DFT results

We ran OFR2 on chromium substituting for aluminum (Cr_Al) (next to 6 Al and 8 Ru) in tetragonal Al3Ru2 (space group #139) (substitution level 1/15) and found that its density of states within about 0.4 eV of the Fermi level is 0.430 states/eV per atom, its spin polarisation near the Fermi level is 19.62 %, its net spin moment of the cell is 2.31 μB and its largest spin moment on one atom is 2.294 μB.